Calculated properties

formula	space group	case	method	result	lab value
In3Se2S2	Imma	-	r²SCAN	bulk modulus B_0 54 GPa	-
TlSe-type TlInTe2	-	temperature: 600, bands: hse06, carriers: electrons, doping: 19	strained cells' stresses (r²SCAN+rVV10)	longitudinal modulus C_L as entered in AMSET 48 GPa	-
CsFe2As2	I4/mmm, #139	double counting: fixed, bands: r2scan, kelvin: 600	r²SCAN+DMFT at 600 K with a fixed double counting, paramagnetic, with an assumed rate for phonons	DMFT resistivity at 600 K 332 micro-ohm cm	-
Cu2SiTe3	Pnma, #62	-	HSE06	calculated minimum direct energy gap 1.34 eV; calculated density 5.50 g/cm3; E_compound − E_competing phases 44 meV per atom	Cu2SiTe3 (cubic or tetragonal): density 5.69 g/cm³ (X-ray density, X-ray diffraction)
MgFe2As2	P4_2/nmc, #137	-	r²SCAN	E_f -0.2 eV atom⁻¹	-
Cs2Hg2CdSe4	Ibam, #72	temperature: 300	Boltzmann equation in PET-MAD, on a structure that the potential relaxed and DFT didn't	coherence fraction κ_C/κ_L at 300 K (MLIP, BTE) 30.96 %; Γ_4ph/Γ_total of heat-carrying modes (300 K, BTE, ML potential) 21.5 %; MLIP-BTE mean free path Λ_50 at 50% thermal conductivity accumulation at 300 K 7.8 nm; lattice contribution to the a-axis thermal conductivity at 300 K (MLFF + BTE) 0.42 W/mK; b-axis lattice thermal conductivity at 300 K (machine-learned interatomic potential, phonon BTE) 0.39 W/mK; κ_ph ∥ c (300 K, BTE, ML potential) 0.35 W/mK	-
BiMgSiS4	P4/nnc, #126	-	r²SCAN	ion-clamped dielectric constant 5.69; lowest zone-center optical phonon frequency 39 cm^-1; wavenumber of the highest vibrational mode at the Brillouin zone center with TO–LO splitting 552 cm^-1; ω_min of the polar optical modes 47 cm^-1; static birefringence 1.54	-
CaZnGaAs2	R-3m, #166	-	r²SCAN	G 42 GPa; Young modulus 103 GPa	-
TlAsO3	P2_1/c, #14	-	r²SCAN	G 7 GPa; Young modulus 20 GPa	-
Nd7Cu8O16	I4/mmm, #139	-	r²SCAN, from the optical spectrum	free-carrier plasma energy 2.56 eV	-
delafossite YCuO2	R-3m	-	r²SCAN+rVV10	bulk modulus B_0 131 GPa	-
Ba2ZnNpO6	Fm-3m, #225	-	r²SCAN+U	maximum atomic magnetic moment μ_max 1.06 Bohr magnetons; magnetisation μ_0M 0.00 T; energy of the lowest non-ferromagnetic order relative to the ferromagnetic state -4 meV per magnetic atom	-